Calculated properties

rhombohedral double perovskite TaBiBa₂O₆, at p = 20 GPa / PBEsol / min. optical phonon freq. at Γ (imag. as negative) 58.64 1/cm / mean clamped-ion dielectric constant 5.832 / long-wavelength index of refraction (isotropic average) 2.415 / birefringence (ne − no) -0.031
monoclinic Cu₂RbCs₃P₂ [Pm], (100)-plane biaxial strain: -2.4% / PBEsol (remark: without LO-TO splitting) / ω_max(Γ) 349 1/cm
Ag2Pt5 [I4/mmm] / PBEsol (remark: without LO-TO splitting) / ω_max(Γ) 190 1/cm
Rb2TaNbO6 [Imm2] / HSE06+BSE / binding energy of the first direct exciton 0.447 eV / index of refraction n at a wavelength of 589 nm accounting for electron-hole attraction 2.292